Simulation summary

1. zinc germanium nitride (P3m1): LDA (remark: doubtful: it includes the strain energy of another functional's geometry) energy relative to the Ima2 structure -348.5 meV/atom